DFT results

The (100) facet of UPtGe (space group Imm2) (thickness t = 8.7 Å) was studied in r2SCAN, where its density of states within about 0.2 eV of the Fermi level equals 1.065 states/eV per atom, its spin polarisation near the Fermi level equals 62.82 % and its largest spin moment on one atom equals 2.616 μB.

Within PBEsol, a (11-20) film of SrPtAs (about 11 Å thick (on the ordered crystal's own axes)) is found to have a density of states within about 0.2 eV of the Fermi level of 0.466 states/eV per atom.

The (11-20) surface of CaLaRh4In2 (space group P-6m2) (9.1 Å film) was studied in HSE06, where its density of states within about 0.2 eV of the Fermi level equals 0.555 states/eV per atom.

The (001) facet of Pt$_8$In (space group I4/mmm) (thickness t = 5.9 Å) was studied in PBEsol, where its density of states within about 0.2 eV of the Fermi level equals 1.178 states/eV per atom.

The (010) facet of MgHf$_5$N$_6$ (space group C2/m) (thickness t = 4.7 Å) was studied in PBEsol, where its density of states within about 0.2 eV of the Fermi level equals 0.642 states/eV per atom.

Within r2SCAN, a (100) thin film of ScAgGa (film thickness ca. 9 Å, Miller–Bravais indices {11-20} in the hexagonal parent, Pd substitution at the outermost Ag positions) is found to have a density of states within about 0.2 eV of the Fermi level of 0.688 states/eV per atom.

A (110) thin film of Cr$_4$Al (roughly 9 Å in thickness, a {310} face of the cubic parent, outermost chromium substituted with vanadium) was studied in PBEsol, where its density of states within about 0.2 eV of the Fermi level equals 0.829 states/eV per atom.

Within vdW-DF, the (10$\bar{1}$1) facet of RhCo$_2$Al$_4$ (space group R$\bar{3}$m) (thickness t = 10.4 Å) is found to have a density of states within about 0.2 eV of the Fermi level of 0.558 states/eV per atom, a spin polarisation near the Fermi level of -6.30 % and a largest spin moment on one atom of 0.984 μB.